Calculated properties

With DFT (r2SCAN), we obtain for Ca substituting for Y in Y2Mo2O7 (space group Fd-3m) (1 in 8) a DOS within ~0.4 eV of E<sub>F</sub> of 0.231 states/eV per atom, a spin polarisation in the vicinity of the Fermi level of 99.94 %, a net μ<sub>spin</sub> per cell of 15 Bohr magnetons and a max. atomic spin moment m<sub>s</sub> of 1.289 Bohr magnetons.

Calculations on rubidium on the barium site in Ba<sub>2</sub>SrInO (space group P4/mmm) (1 in 12) with mBEEF yield a DOS within ~0.4 eV of E<sub>F</sub> of 0.624 states/eV per atom.

Calculations on a neutral Cu-on-Zn antisite in NiCuZnAl (space group P4mm) (32-atom cell) with DFT-PBEsol yield a DOS within ~0.4 eV of E<sub>F</sub> of 0.358 states/eV per atom.

Calculations on nitrogen on the boron site in Co<sub>2</sub>B (dicobalt boride) (space group I4/mcm) (1 in 8) with DFT (r2SCAN) yield a DOS within ~0.4 eV of E<sub>F</sub> of 0.677 states/eV per atom, a spin polarisation in the vicinity of the Fermi level of -56.00 %, a net μ<sub>spin</sub> per cell of 21.33 Bohr magnetons and a max. atomic spin moment m<sub>s</sub> of 1.558 Bohr magnetons.

With MS2, we obtain for cadmium on the magnesium site (next to 12 Mg) in Mg<sub>7</sub>Sb (space group Fm-3m) (1 in 28) a DOS within ~0.4 eV of E<sub>F</sub> of 0.368 states/eV per atom.

Calculations on niobium on the hafnium site (site 1 of 2) in CaHf<sub>4</sub>S<sub>8</sub> (space group R-3m) (1 in 8) with DFT (r2SCAN) yield a DOS within ~0.4 eV of E<sub>F</sub> of 0.323 states/eV per atom.

With DFT-PBEsol, we obtain for Co substituting for Zn in Sc3ZnN2 (space group P63/mmc) (1 in 8) a DOS within ~0.4 eV of E<sub>F</sub> of 0.523 states/eV per atom and a spin polarisation in the vicinity of the Fermi level of -6.69 %.

With r2SCAN+SOC, we obtain for tungsten on the scandium site in YSc<sub>2</sub>InN (space group P2/m) (1 in 12) a DOS within ~0.4 eV of E<sub>F</sub> of 0.484 states/eV per atom.

With DFT-PBEsol, we obtain for Zr5GaCd2 (space group I4/mcm) a DOS within ~0.4 eV of E<sub>F</sub> of 1.204 states/eV per atom.

Calculations on tungsten on the scandium site in Mg<sub>2</sub>Sc<sub>2</sub>Ag<sub>3</sub> (space group R-3m) (1 in 8) with DFT (r2SCAN) yield a DOS within ~0.4 eV of E<sub>F</sub> of 0.604 states/eV per atom.

With HISS, we obtain for neutral indium on the zirconium site (site 2 of 5) in Zr<sub>12</sub>In<sub>3</sub>Ga (space group P4/mmm) (32-atom cell) a DOS within ~0.4 eV of E<sub>F</sub> of 0.682 states/eV per atom.

Calculations on a neutral Se interstitial in NbMo3Se6Te2 (space group P3m1) (36-atom cell) with OFR2 yield a DOS within ~0.4 eV of E<sub>F</sub> of 0.270 states/eV per atom.

Calculations on Au<sub>8</sub>Ag<sub>3</sub>Ga<sub>2</sub> (space group Cmmm) with DFT (r2SCAN) yield a DOS within ~0.4 eV of E<sub>F</sub> of 0.295 states/eV per atom.

Calculations on AuCu<sub>3</sub>In (space group C2/c) with DFT-PBEsol yield a DOS within ~0.4 eV of E<sub>F</sub> of 0.277 states/eV per atom.

Calculations on Rh<sub>5</sub>PdSe<sub>8</sub> (space group I-4m2) with hybrid DFT (HSE06) yield a DOS within ~0.4 eV of E<sub>F</sub> of 0.372 states/eV per atom.

With DFT (r2SCAN), we obtain for Rh substituting for Co (site 3 of 3) in Co3PtAl4 (space group P4/mmm) (1 in 12) a DOS within ~0.4 eV of E<sub>F</sub> of 0.432 states/eV per atom.

Calculations on germanium on the palladium site (site 1 of 2) in D022 NbPd<sub>3</sub> (space group I4/mmm) (3.7% Ge) with DFT (LDA) yield a DOS within ~0.4 eV of E<sub>F</sub> of 0.513 states/eV per atom.

Calculations on ScZr<sub>4</sub> (space group C2/m) with hybrid DFT (HSE06) yield a DOS within ~0.4 eV of E<sub>F</sub> of 1.156 states/eV per atom.

Calculations on Ca2Pt3PdAl4 (space group P-4m2) with DFT-PBEsol yield a DOS within ~0.4 eV of E<sub>F</sub> of 0.496 states/eV per atom.

With HISS, we obtain for Nb<sub>2</sub>WMo<sub>4</sub> (space group Fmm2) a DOS within ~0.4 eV of E<sub>F</sub> of 0.418 states/eV per atom.

Calculations on YAuSi (space group P31m) with DFT (r2SCAN) yield a DOS within ~0.4 eV of E<sub>F</sub> of 0.181 states/eV per atom.

Calculations on a neutral vacancy on the niobium sublattice in Nb<sub>2</sub>VSi<sub>2</sub> (space group P4/mbm) (30-atom cell) with r2SCAN+SOC yield a DOS within ~0.4 eV of E<sub>F</sub> of 0.552 states/eV per atom.

With DFT (LDA), we obtain for germanium on the molybdenum site in MoP (molybdenum phosphide) (space group P3m1) (1 in 18) a DOS within ~0.4 eV of E<sub>F</sub> of 0.435 states/eV per atom.

Calculations on Ga substituting for Si in Zr2TaSiC4 (space group P3m1) (1 in 4) with HSE12+SOC yield a DOS within ~0.4 eV of E<sub>F</sub> of 0.252 states/eV per atom.